Calculated properties

At the r²SCAN level, Am2NpN4 [No. 55] shows a calculated bandgap of 0.00 eV.

At the r²SCAN+rVV10 level, InMgTmBr6 [No. 163] shows an average volume per atom of 32.9 Å3/atom.

According to r²SCAN, HfGe [No. 194] has an intensity reflection coefficient at 450 nm of 44 %, an intensity reflection coefficient at 550 nm of 47 %, an intensity reflection coefficient at 633 nm of 48 % and an intensity reflection coefficient at 650 nm of 48 %.

At the r²SCAN+rVV10 level, PaBa2Na3Te6 [No. 12] shows an electric field gradient V_zz at Ba of 3.21 ×10²¹ V/m², a η_Q(Ba) of 0.26, a magnitude of the Ba quadrupole coupling constant of 18.3 MHz, a highest pure quadrupole resonance frequency of barium of 9.27 MHz, an electric field gradient V_zz at Pa of -5.84 ×10²¹ V/m² and a η_Q(Pa) of 0.48.

At the r²SCAN level, LaCoPd2Ga4 [R-3m] shows a closest Co–Ga contact distance of 2.52 Å, a closest Pd–Ga contact distance of 2.56 Å and a closest La–Ga contact distance of 3.13 Å.

According to r²SCAN+rVV10, BiY6As2Se3 [No. 12] has a bulk modulus K of 78 GPa.

According to r²SCAN+rVV10 shifted to the HSE06 gap, C15H16O3S [No. 7] has a refractive index along c* at a wavelength of 589 nm of 1.66, an index of refraction along b at a wavelength of 589 nm of 1.82 and a n_a(589 nm) of 2.03.

At the r²SCAN level, Au2Pd6Y [No. 136] shows an Y 4d orbital occupancy per atom of 2.0, a centre of gravity of the occupied Y 4d states with respect to the Fermi energy of -3.13 eV, a Pd 4d orbital occupancy per atom of 9.4, a centre of gravity of the occupied Pd 4d states with respect to the Fermi energy of -2.29 eV, an Au 5d orbital occupancy per atom of 9.7 and a centre of gravity of the occupied Au 5d states with respect to the Fermi energy of -4.34 eV.